Calculated properties

Crystal	Symmetry	Method	Result
Y2CoRh	Amm2	r²SCAN	E_form -0.43 eV/atom
Li2SrBe4O6	P4/ncc	r²SCAN	VB1–VB2 splitting 0.00 eV
RaMnH9	P63/mmc	HSE	computed band gap 4.48 eV
C10H10Cl4N4Zn	C2/c	r²SCAN+rVV10	E_form -0.26 eV/atom
tetragonal Li2CuI4	P-42m, #111	r²SCAN+rVV10	CBM effective mass 2.20 m_e
Ti2Ir3Zn2	C2/m	r²SCAN	mean atoms-in-molecules (AIM) basin volume for Ti 8.9 Å^3; mean atoms-in-molecules (AIM) basin volume for Ir 20.4 Å^3; mean atoms-in-molecules (AIM) basin volume for Zn 12.5 Å^3
orthorhombic NaMnPO4	Cmcm, #63	r²SCAN+U shifted to the HSE06 gap	energy at which direct absorption first reaches 1 per micrometre 6.03 eV; computed onset energy in excess of the band gap Eg 0.96 eV; energy at which direct absorption first reaches 10 per micrometre 7.39 eV; 589 nm absorption coefficient due to k-conserving transitions 0.00 per μm; theoretical maximum power conversion efficiency of a 0.5 μm thick solar cell from direct absorption 0.0 %
tetragonal LaNiRhP2	P4/nmm, #129	r²SCAN	average Bader charge of La 1.57 e; average Bader charge of Ni -0.07 e; average Bader charge of Rh -0.29 e; average Bader charge of P -0.61 e
tetragonal VNi7Sb2As2	I4/mmm, #139	r²SCAN	computed band gap 0.00 eV
trigonal Y3Ga5TiO14	P321, #150	r²SCAN	VB1–VB2 splitting 0.09 eV
tetragonal CuGa5	I4/mcm, #140	r²SCAN	Im ε_inter at ħω = 3 eV 11; Im ε_inter at ħω = 5 eV 3.4
hexagonal PrAgSn	P63mc, #186	r²SCAN	atomic volume 25.8 A^3/atom
cubic TiTaWMo	F-43m, #216	r²SCAN	E_form -0.04 eV/atom
triclinic C2H2AgN3	P-1, #2	r²SCAN+rVV10	average Bader charge of Ag 0.59 e; average Bader charge of C 1.07 e; average Bader charge of N -0.97 e; average Bader charge of H 0.09 e
orthorhombic Ag4AuGa	Amm2, #38	r²SCAN	E_form -0.02 eV/atom
tetragonal NaAg2US4	I-4m2, #119	r²SCAN	maximum spin moment within an atomic sphere 1.30 μ_B
tetragonal MgCu5Ge2	P4/mmm, #123	r²SCAN	unscreened intraband plasma energy 5.98 eV; lowest of the three principal unscreened plasma energies 5.78 eV; lowest plasmon energy 15.14 eV; opaque-surface solar absorptance α_sol 36 %; luminous transmittance T_lum for a 10 nm thin film 16 %; spectral width of the indefinite-permittivity range 0.00 eV
orthorhombic TiFeNiIr	Pmmm, #47	r²SCAN	logarithmic derivative of the magnetic moment with respect to volume 1.28; bulk modulus 210 GPa
trigonal CaAgIrF6	P-31c, #163	r²SCAN	atomic volume 15.1 A^3/atom
La2Rh3PtGe4	P-4m2	r²SCAN	nearest-neighbour Rh–Ge distance 2.46 Å; nearest-neighbour Pt–Ge distance 2.54 Å; nearest-neighbour La–Rh distance 3.25 Å
tetragonal TiCuSn4	P4/mcc, #124	r²SCAN	magnitude of the spin contribution to the titanium magnetic moment in the presence of SOC 0.84 μ_B; total spin magnetic moment with spin-orbit coupling 1.16 μB per formula unit
cubic Sc4Ir7Ga6	Im-3m, #229	r²SCAN	DOS at the Fermi level 0.36 per eV per atom
tetragonal Y2Ni2Pt5Ga	P4/mbm, #127	r²SCAN	product of resistivity and electron mean free path along the least favourable axis 21.8 ×10⁻¹⁶ Ω m²; degree of transport spin polarisation 1 %
rhombohedral Bi6CrO12	R-3, #148	r²SCAN	Bi 6s orbital occupancy per atom 1.7; barycentre of the filled part of the Bi 6s band referenced to the valence band edge Ev -8.39 eV; Bi 6p orbital occupancy per atom 1.3; barycentre of the filled part of the Bi 6p band referenced to the valence band edge Ev -3.97 eV; Cr 3d orbital occupancy per atom 3.9; barycentre of the filled part of the Cr 3d band referenced to the valence band edge Ev -3.96 eV